First-principles data

α-cristobalite SiO₂ (101) with silanol number αOH = 4.9 nm⁻² (single silanols), surface O atom (bonded to Si, and to Mo of the adsorbate; 0.3 Å below the adsorbate-free surface's top heavy atom) beside the adsorbed product of the step O-SiMe3* + MoO2Cl2 → O-MoO2Cl* + SiMe3Cl (earlier: SiMe3(NMe2) binds at O-H and loses NMe2 as HNMe2), coverage 0.61 × 10¹⁴ cm⁻² | PBEsol ΔSCF on r2SCAN+rVV10 geometries (remark: its lab check passed, but had no case like this; the product may have lower forms) | O 1s BE (vs. E_vac of the adsorbate-free surface, one-point calibration to experiment): 537.82 eV | ΔBE(O 1s) vs. the substrate peak: -0.12 eV
Ir(111), with a quarter layer of O in fcc hollows (2×2), surface O atom (bonded to Ir, and to Si of the adsorbate; 0.8 Å above the adsorbate-free surface's top heavy atom) beside intact adsorbed SiF2, coverage 0.98 per nm² | r2SCAN ΔSCF on r2SCAN+rVV10 geometries (remark: its lab check passed, but had no case like this; a bond of the surface opens) | EB(O 1s) (EF = 0, calibrated to one experimental line): 528.89 eV
a-InGaZnO₄ functionalized with OH at 6.9 groups/nm², surface O atom (bonded to Mo of the adsorbate; 1.9 Å above the adsorbate-free surface's top heavy atom) beside reacted MoF6 (turned into F6MoO (with O from the slab, on In and Zn)), coverage 0.86 × 10¹⁴ cm⁻² | HSE06 ΔSCF on r2SCAN+rVV10 geometries (remark: its lab check passed, but had no case like this; one small patch, and a learned potential made the glass; the surface is metastable, as it has a lower form; other products may be lower; less sure, as electrons probably drifted into a level that the hole pulls down) | O 1s BE (vs. E_vac of the adsorbate-free surface, one-point calibration to experiment): 537.16 eV | ΔBE(O 1s) vs. the substrate peak: 2.63 eV
OH-terminated m-HfO₂(1̄11) (terminal OH: 2.3 nm⁻², bridging OH: 2.3 nm⁻²), surface O atom (bonded to Hf, and to Hf of the adsorbate; accepting an H bond from O; level with the adsorbate-free surface's top heavy atom) beside the adsorbed product of the step O-H* + Hf(OtBu)4 → O-Hf(OtBu)3* + tBuOH, coverage 0.76 × 10¹⁴ cm⁻² | r2SCAN ΔSCF on r2SCAN+rVV10 geometries (remark: its lab check passed, but had no case like this; the product may have lower forms) | O 1s BE (vs. E_vac of the adsorbate-free surface, one-point calibration to experiment): 534.90 eV | ΔBE(O 1s) vs. the substrate peak: -0.30 eV | initial-state contribution to the O 1s core-level shift relative to the substrate peak: -0.35 eV | final-state (screening) contribution to the O 1s binding energy shift from the substrate line: 0.05 eV